{"formula": "3C-SiC", "sg": "F-43m", "case": "Co on Si's site, 3C polytype, charge -1, spin 2, about D2d symmetry, nucleus: Si with 4 C at 1.85 to 1.90 Å, 3.07 Å from the atom with the most spin, mean of 4 alike", "xc": "PBEsol on HSE06 geometries", "remark": "not a gapped ground state in this method", "Voronoi spin population of the atom [electrons]": 0.028}
{"formula": "amorphous InGaZnO4 (cooled at 270 K/ps)", "case": "O atom (bonded to 2 Ga and 1 Zn; 2.05 Å from the defect) at interstitial H (charge +1; as a hydroxyl; nearest metals Zn at 2.6 Å, In at 2.6 Å, In at 2.7 Å, Zn at 2.9 Å and Ga at 3.2 Å)", "xc": "LAK on r2SCAN geometries", "remark": "such values missed their lab check; a learned potential made the glass; includes a lasting rearrangement of the glass; the sign means little, as η is near 1", "¹⁷O C_Q [MHz]": 3.94}
{"formula": "cubic Zn3MgSe4", "sg": "P-43m, No. 215", "case": "interstitial Ag atom (Ag_i), an ordered alloy, with the pure elements as reservoirs", "xc": "HSE06", "remark": "a lower state may be missing; not checked against measurements", "ΔHf (EF = E_VBM + Eg/2) [eV]": 1.36, "favoured charge state with the Fermi energy at the middle of the band gap [e]": 1, "charge-state +1 formation energy (EF at the VB maximum) [eV]": 0.04}
{"formula": "wurtzite AlN", "case": "Ga-Y pair (Ga_Al–Y_Al), charge +1, spin 1/2, about C1 symmetry, nucleus: Al with 4 N at 1.85 to 1.95 Å, 1.95 Å from the atom with the most spin", "xc": "HSE06", "remark": "the isotropic part lacks core polarization", "isotropic component of the aluminum-27 hyperfine interaction [MHz]": -20.9, "²⁷Al dipolar hyperfine coupling b (A∥ = a_iso + 2b) [MHz]": 0.91}
{"formula": "Si(110)–SiO2 interface", "case": "Si atom (bonded to 1 O at 1.66 Å and 3 Si at 2.32 to 2.35 Å; 4.9 Å from the defect's centre; 1.1 Å into the Si from the interface) at interstitial H (charge -1; 0.3 Å into the Si from the interface) in a stack", "xc": "HSE06", "remark": "one small model of the interface", "net charge on Si from ground-state IAO population analysis [e]": 0.52}
{"formula": "bixbyite In2O3", "sg": "Ia-3", "case": "C on O's site next to Ti on In's site, charge +1, on the In site with 6 O at 2.13 to 2.23 Å, atom: C with 1 O at 1.53 Å, 1 Ti at 1.94 Å and 2 In at 2.29 Å, part of the defect", "xc": "r²SCAN", "QTAIM atomic charge of C in the ground state [e]": -0.70}
{"formula": "pristine Mo(110)", "case": "band of the Al-C stretch of CH3 bonded to Al (one mode per cell) at the reacting site after the step AlHMe2 → AlMe2* + H*, 1.1 nm² cell", "xc": "r2SCAN+rVV10", "remark": "the product may have lower forms", "average length of the stretching bonds [angstrom]": 1.955, "interatomic force constant along the bond axis, from the Cartesian Hessian [eV/Å²]": 11.4}
{"formula": "SiO2/4H-SiC (polar faces)", "case": "C atom (bonded to 3 Si at 1.77 to 1.78 Å; 2.1 Å from the defect's centre; 5.9 Å into the 4H-SiC from the interface at the C face (000-1) of 4H-SiC) at a Si vacancy (charge -3; spin moment 1 μB; 3.8 Å into the 4H-SiC from the interface at the C face (000-1) of 4H-SiC) in a stack", "xc": "PBEsol ΔSCF on HSE06 geometries", "remark": "atoms' shifts narrowly missed their lab check; one small model of the interface; the mean of any spin-split line", "C 1s XPS chemical shift from the mean binding energy in the defect-free 4H-SiC interior [eV]": -2.88}
{"formula": "dissociation of adsorbed SiClCH3 into adsorbed CH3 and SiCl on the Si-terminated Mo5Si3(110) surface", "xc": "r2SCAN+rVV10//rev-vdW-DF2", "remark": "not checked against measurements", "reaction energy with each species adsorbed separately [eV]": 0.29}
{"formula": "amorphous In-Zn-O with In:Zn = 2:1", "case": "O atom (of a hydroxyl; neighbours In at 2.25 Å (which has 6 O), In at 2.26 Å (5 O), In at 2.39 Å (6 O); H at 0.988 Å; 0.99 Å from the defect) at interstitial H (charge -1; as a hydroxyl; nearest metals In at 2.6 Å, In at 2.8 Å, In at 2.8 Å, In at 2.8 Å and In at 3.2 Å)", "xc": "r²SCAN", "remark": "not checked against measurements; a learned potential made the glass; it may ionize in a larger cell; metals trap two of the electrons, and in HSE06 such forms are almost never as stable as charge +1; includes a lasting rearrangement of the glass; without the cell's charged background, about 0.2 eV higher per unit of positive charge; with the core hole its sign may differ", "initial-state O 1s core-level binding energy shift relative to the O average in the defect-free film [eV]": 0.41, "defect-induced initial-state shift in the O 1s binding energy of the same atom [eV]": 0.18}
{"formula": "Sb in place of one Si atom 0.4 Å below the Sc-terminated ScSi(010) surface", "case": "axes c < a < b, Sb relaxes off the site", "xc": "BEEF-vdW on rescaled rev-vdW-DF2 geometries", "remark": "the same calculation in rev-vdW-DF2 missed its lab check on pure metals; run without spin, though it may be magnetic", "formation energy of substitutional Sb at the Si site relative to SbH3(g) − 3/2 H2(g) and Si(s) [eV]": -1.36}
{"formula": "α-cristobalite SiO2(101) with a surface NH2 density of 4.9 nm⁻²", "case": "band of the rock of NH2 bonded to Si (mixed with the motion of the slab's own bonds; 7 modes per cell) at the reacting site before the step N-H* + HfCl4 → N-HfCl3* + HCl, 1.6 nm² cell", "xc": "r2SCAN+rVV10", "remark": "one of several forms of this termination", "relative contribution of the named vibration to the band [%]": 75}
{"formula": "TiN(111):O (full layer at next-N sites) with H on 1 in 3 O", "case": "band of the antisymmetric Ti-O stretch of OH bonded to three Ti (8 modes per cell), 0.9 nm² cell", "xc": "r2SCAN+rVV10", "remark": "not checked against measurements; an idealized termination", "infrared band strength per cell for out-of-plane polarisation [km/mol]": 0.0}
{"formula": "polar orthorhombic (Pca21) ZrO2 with N on 3.12% of the anion sites and Cl on 3.12% of the anion sites", "case": "stress-free, Zr32O60N2Cl2 cell", "xc": "r2SCAN+rVV10", "average transverse effective charge Z*T of Zr [e]": 5.35, "average transverse effective charge Z*T of O [e]": -2.70, "average transverse effective charge Z*T of N [e]": -3.28, "average transverse effective charge Z*T of Cl [e]": -1.20}
{"formula": "capacitor at V = 0 (film: wurtzite Zn0.67Mg0.33O (0001), both electrodes: NiSi2 (111) with Si termination)", "case": "8 cation planes thick, ordered alloy with zigzag chains of the rarer cation, fluorite-type NiSi2 strained to fit the film, abrupt single-domain model, planes counted from the interface that the polarization points away from", "xc": "r2SCAN+rVV10", "remark": "not checked against measurements", "layer-resolved out-of-plane cation–anion polar shift (cation layer 1) [angstrom]": 0.52, "layer-resolved out-of-plane cation–anion polar shift (cation layer 2) [angstrom]": 0.60, "layer-resolved out-of-plane cation–anion polar shift (cation layer 3) [angstrom]": 0.60, "layer-resolved out-of-plane cation–anion polar shift (cation layer 4) [angstrom]": 0.61, "layer-resolved out-of-plane cation–anion polar shift (cation layer 5) [angstrom]": 0.61, "layer-resolved out-of-plane cation–anion polar shift (cation layer 6) [angstrom]": 0.60}
{"formula": "reaction Ru(dmpd)2* + H* → Ru(dmpd)* + Hdmpd* on Ru(10-11)", "case": "Hdmpd: 2,4-dimethyl-1,3-pentadiene, dmpd: 2,4-dimethylpentadienyl", "xc": "rev-vdW-DF2", "remark": "this method puts whole depositions too far uphill", "reaction energy with each species adsorbed separately [eV]": -3.29}
{"formula": "(111) face of Ge with one Ge–H bond per top-layer atom", "case": "ordered monolayer of the alkene C10H20 (Ge-H* + R-CH=CH2 → Ge-CH2CH2R*, R = octyl), 4.81 molecules per nm², 2 per cell", "xc": "rev-vdW-DF2", "remark": "not checked against measurements", "energy of reaction per attached molecule starting from the unfunctionalised substrate and the gas (negative if downhill) [eV]": -1.95, "SAM formation energy per area vs the unfunctionalized surface and gas-phase precursor (favorable when negative) [eV/nm²]": -9.4}
{"formula": "monoclinic ZrO2", "sg": "P21/c", "case": "La on Zr's site next to Ti on Zr's site, charge 0, spin 1/2, about C1 symmetry, nucleus: Zr with 7 O at 2.01 to 2.35 Å, 2.16 Å from the atom with the most spin", "xc": "HSE06", "remark": "a lower, rearranged state exists; the isotropic part is numerically unsure by about 3 MHz; the isotropic part lacks core polarization", "a_iso(⁹¹Zr) [MHz]": 7.14}
{"formula": "β-Si3N4(0001) with 6.0 Cl and 6.0 NH per nm²", "case": "recoil ejection of SiCl from the surface, kick along the outward normal to the group SiCl as a whole, which has 3 Si-N bonds to the surface and whose Si lies 1.80 Å below the highest atom, 1.50 nm² cell at 0 K, one trajectory after a recoil of 33.22 eV, the departing fragment being the kicked atoms with any ligands that hung on them, less any that have broken away", "xc": "r2SCAN molecular dynamics", "local magnetic moment of the ejected fragment (atomic spheres) at 43.42 fs [μ_B]": 0.02, "local magnetic moment of the ejected fragment (atomic spheres) at 50.99 fs [μ_B]": 0.06, "local magnetic moment of the ejected fragment (atomic spheres) at 58.83 fs [μ_B]": 0.06, "local magnetic moment of the ejected fragment (atomic spheres) at 101.38 fs [μ_B]": 0.51, "local magnetic moment of the ejected fragment (atomic spheres) at 119.38 fs [μ_B]": 0.55}
{"formula": "gas-phase ligand exchange Ir(CH2CHCHCH2)Cp + Al(CH3)3 → Ir(CH2CHCHCH2)(CH3) + Al(CH3)2Cp", "xc": "r2SCAN-D4//ωB97X-D3(BJ)", "remark": "not checked against measurements", "enthalpy of the singlet transition state for step 1 of 2 relative to the separated reactants at 298 K [kJ/mol]": 68.6}
{"formula": "orthorhombic HfO2", "sg": "Pca21, No. 29", "case": "F-Sr pair (F_O–Sr_Hf), in its lowest form at each charge", "xc": "DD-r2SCAN", "remark": "not checked against measurements", "minimum principal component of the elastic dipole tensor, charge state -1, Fermi level at the valence band maximum (positive for expansion) [eV]": 15.2, "elastic dipole P_mid (intermediate eigenvalue, positive for outward expansion of the crystal), charge -1, EF = VBM [eV]": 17.6, "largest principal value of the elastic dipole tensor in charge state -1 with the Fermi level at the VBM (positive for lattice expansion) [eV]": 25.0}
{"formula": "tetragonal IrO2", "sg": "P42/mnm, No. 136", "case": "N interstitial migration, at rest N takes a site of O and pushes that atom out, under 1 bar of N2, as if the solution stayed dilute and no compound formed", "xc": "RPBE + harmonic transition-state theory on rescaled r2SCAN geometries and vibrations", "remark": "not checked against measurements", "log10 permeability in atoms/(m·s) at 100 °C": -69.4, "log10 permeability in atoms/(m·s) at 400 °C": -30.3, "log10 permeability in atoms/(m·s) at 800 °C": -12.1}
{"formula": "an O vacancy with added NH near the interface of amorphous SiO2 on amorphous InGaZnO4", "case": "2.2 Å into the amorphous InGaZnO4 from interface 1", "xc": "r²SCAN", "remark": "one site in one model; a lower structure may be missing; the passivant doesn't stay bonded at the defect; a nearby site is lower; a lower state of another sort isn't counted; includes a wider rearrangement of the stack; an unsure charge correction; not checked against measurements", "E_bind(NH) (relative to the isolated radical, Fermi energy at the VBM of amorphous InGaZnO4, positive if exothermic) [eV]": 5.63}
{"formula": "amorphous In-Ga-O with In:Ga = 1:2", "case": "H atom (neighbours Ga at 1.61 Å (which has 3 O); nearest O at 2.71 and 2.76 Å) at an O vacancy holding one H (charge -1; as H on metal; the missing O was bonded to 3 Ga; nearest metals Ga at 1.9 Å, Ga at 2.1 Å, Ga at 2.4 Å, Ga at 2.7 Å and Ga at 3.4 Å)", "xc": "r²SCAN", "remark": "such values missed their lab check, which had only other elements; a learned potential made the glass; it may ionize in a larger cell; metals trap two of the electrons, and in HSE06 such forms are almost never as stable as charge +1", "quadrupolar coupling C_Q(²H) [MHz]": 0.064, "electric field gradient asymmetry parameter": 0.12}
{"formula": "bare Al(111)", "case": "Ge atom (in GeH3; bonded to 3 H, and to Al of the surface) of the adsorbed product of the step GeH4 → GeH3* + H*, coverage 0.91 per nm²", "xc": "RPBE ΔSCF on r2SCAN+rVV10 geometries", "remark": "not checked against measurements; a 3p hole stands in for the 3d one; the product may have lower forms", "XPS chemical shift of Ge 3d5/2 vs. Ge bonded to 4 H in GeH4(g) (adsorbate-free surface work function added) [eV]": -3.67}
{"formula": "Pd-for-Ru substitution in amorphous Ru72B28", "case": "mean over sites", "xc": "PBEsol on r2SCAN geometries", "remark": "the same calculation in r2SCAN missed its lab check; a learned potential made the glass; some hops differ from the host atom's; sites were chosen for an easy hop of the host's atom", "vacancy-assisted diffusion activation energy measured from the Ru self-diffusion value (difference of migration barriers, less the binding to the vacancy) [eV]": -0.64}
{"formula": "transfer of SiI3 from adsorbed cyclo[CH(SiI3)CHCHCHCH] to the Si-terminated HfSi(210) surface (axes b < c < a) to leave adsorbed cyclopentadienyl", "xc": "harmonic transition-state theory on RPBE//rev-vdW-DF2", "remark": "it probably has a faster way to split; further bonds break past the saddle", "log₁₀ of the forward rate constant kf (s⁻¹) at 200 °C": 7.2, "log₁₀ of the forward rate constant kf (s⁻¹) at 300 °C": 8.3, "log₁₀ of the forward rate constant kf (s⁻¹) at 400 °C": 9.1, "common logarithm of the reaction probability per molecule striking the surface from the gas at 300 °C": -5.5}
{"formula": "wurtzite BeO with 25% Zn on the cation sublattice", "case": "stress-free, one quasi-random Be36Zn12O48 cell", "xc": "HSE06 on r2SCAN+rVV10 geometries", "remark": "this method missed its lab check", "calculated band-gap energy (counting any defect levels) [eV]": 5.94}
{"formula": "surface reaction Ir(hfac)(CO)2* -> Ir(hfac)(CO)* + CO* over the (211) facet of Ir precovered with 7.7 O per nm²", "case": "1.82 nm² cell, hfac: hexafluoroacetylacetonate", "xc": "rev-vdW-DF2", "remark": "this method missed its lab check on clean surfaces' barriers; the barrier may be far too high, as the path may not begin at the reactant's lowest pose", "barrier height from the adsorbed reactant to the transition state [eV]": 0.73, "transition-state energy relative to the gas-phase reactant [eV]": -0.67}
{"formula": "3C polytype of SiC (F-43m) with thallium substituting for 3.12% of the carbon at a dopant density of 1.5×10²¹ cm⁻³", "case": "periodic array of neutral dopants, at the undoped r2SCAN lattice, no spin-orbit coupling", "xc": "HSE06 on r2SCAN geometries", "remark": "not checked against measurements; one dopant per cell can't show mixed charge states", "number of free carriers per dopant atom in the host bands": 0.00}
{"formula": "amorphous In-Zn-O with In:Zn = 5:1", "case": "O atom (neighbours In at 2.05 Å (which has 5 O), In at 2.06 Å (5 O), In at 2.13 Å (6 O)), defect-free, quenched sample 3", "xc": "r²SCAN", "remark": "not checked against measurements; a learned potential made the glass", "initial-state O 1s core-level binding energy shift relative to the O average in the defect-free film [eV]": -0.37}
{"formula": "amorphous Ta2O5 surface bearing 4.7 OH groups per nm²", "case": "reaction O-Ta(NMe2)4* + H2O → O-Ta(NMe2)3(OH)* + HNMe2 (co-reactant's ligand exchange; following O-H* + Ta(NMe2)5 → O-Ta(NMe2)4* + HNMe2; the grafted Ta is bonded to one O and one OH of the surface), 1.27 nm² cell", "xc": "r2SCAN+rVV10", "remark": "one patch of a glass that a learned potential made", "Ta–O distance for the bond formed in the reaction, in the product [angstrom]": 2.02, "H–O distance for the bond formed in the reaction, in the product [angstrom]": 1.00}